DFT results

With PBEsol, we obtain for Fe3Pt4Ni5 (Amm2, orthorhombic) a spin polarisation near the Fermi level of -48.91 % and a maximum local spin moment of 2.993 μB.

Calculations on VMn3O8 (R-3m, rhombohedral) (+0.75% uniaxial strain along [11-20]) with PBE+D3(BJ) (remark: doubtful: the average over energy may be far from the value at the Fermi level itself, and can even change the other way) yield a spin polarisation near the Fermi level of 35.92 %.

With vdW-DF-cx, we obtain for HfTaTi2O8 (Pmmm, orthorhombic) a spin polarisation near the Fermi level of 19.09 % and a maximum local spin moment of 0.291 μB.

With LDA, we obtain for Cu2CdSnO4 (P-3m1, trigonal) (+1.5% biaxial strain in the (0001) plane, other dimensions held) a spin polarisation near the Fermi level of -26.82 % and a maximum local spin moment of 0.152 μB.

With r²SCAN+rVV10, we obtain for VSnSe4 (P-3m1, trigonal) (-3.6% biaxial strain in the (0001) plane) a spin polarisation near the Fermi level of 67.44 % and a maximum local spin moment of 1.398 μB.

With PBE, we obtain for Pb2HfRuO6 (P4mm) (remark: doubtful) a spin polarisation near the Fermi level of -46.66 % and a maximum local spin moment of 0.965 μB.

With r2SCAN, we obtain for TaWCrN3 (P3m1) (remark: doubtful) a spin polarisation near the Fermi level of 10.42 %.

With PBE, we obtain for LiPt2CuO6 (R32, rhombohedral) a spin polarisation near the Fermi level of -20.19 %.

Calculations on ordered Sr0.5Ca0.5RuO3 (P4/mmm, tetragonal) with r2SCAN yield a spin polarisation near the Fermi level of -71.90 %.

With PBEsol, we obtain for Mn2FeCo (Immm) (+1.6% biaxial strain in the (001) plane) a spin polarisation near the Fermi level of 37.34 % and a mean in-plane stress (negative in compression) of 6.433 GPa.

With PBE, we obtain for Na2PtVO4 (C2/m) (on the lattice of Na2NiVO4) a spin polarisation near the Fermi level of 42.66 % and a maximum local spin moment of 1.305 μB.

Calculations on PrZn5 (P6/mmm, hexagonal) with r2SCAN yield a spin polarisation near the Fermi level of 48.32 % and a maximum local spin moment of 2.026 μB.

Calculations on SrBeTiPb2 (P4/nmm, tetragonal) with PBE yield a spin polarisation near the Fermi level of -13.32 %.

Calculations on cubic perovskite BaRuO3 (Pm-3m, cubic) with revPBE yield a spin polarisation near the Fermi level of -0.25 %.

With PBEsol, we obtain for Co4BC (I422) a spin polarisation near the Fermi level of -55.86 % and a maximum local spin moment of 1.023 μB.

Calculations on ordered Mn3Al0.5Ga0.5C (Fm-3m, cubic) (-0.8% uniaxial strain along [111]) with PBE yield a spin polarisation near the Fermi level of -38.31 %, a maximum local spin moment of 1.332 μB, an E_strain of 0.638 meV/atom and a σ_uniaxial (tensile > 0) of -2.176 GPa.

With LDA, we obtain for VMn2Al (P42/mmc, tetragonal) (remark: doubtful: the average over energy may be far from the value at the Fermi level itself, and can even change the other way) a spin polarisation near the Fermi level of -62.52 %.

Calculations on L12 PtNi3 (Pm-3m, cubic) (on the lattice of PtCu3) with PBE yield a spin polarisation near the Fermi level of -75.30 %, a maximum local spin moment of 0.758 μB, a direction-averaged ω_p of 6.200 eV and a mean ρ_0 × λ over crystal directions of 5.149 10⁻¹⁶ Ω m².

Calculations on FeCo2Ni (P4/mmm, tetragonal) (+2% uniaxial strain along [100]) with LDA yield a spin polarisation near the Fermi level of -29.02 %, a maximum local spin moment of 2.392 μB, an E_strain of 2.128 meV/atom and a σ_uniaxial (tensile > 0) of 3.529 GPa.

Calculations on MgCoTe2 (P-4m2, tetragonal) with PBEsol (remark: not the ground state; doubtful) yield a spin polarisation near the Fermi level of -23.73 % and a maximum local spin moment of 0.983 μB.

Calculations on Mn3Co6Ga2Sn (P-3m1, trigonal) with PBEsol (remark: doubtful: the average over energy may be far from the value at the Fermi level itself, and can even change the other way) yield a spin polarisation near the Fermi level of 55.45 %.

With PBEsol, we obtain for CoTiF6 (Fm-3m) (remark: not the ground state) a spin polarisation near the Fermi level of -100 % and a maximum local spin moment of 2.580 μB.

With LDA, we obtain for a sheet of CoO2 (+3.2% uniaxial strain in its plane, at right angles to a shortest lattice vector) (remark: doubtful: the smearing may have much effect on the result) a spin polarisation near the Fermi level of -57.44 % and a maximum local spin moment of 0.682 μB.

With optB86b-vdW, we obtain for a sheet of NiCrS2Br2 (remark: doubtful) a spin polarisation near the Fermi level of -40.41 %.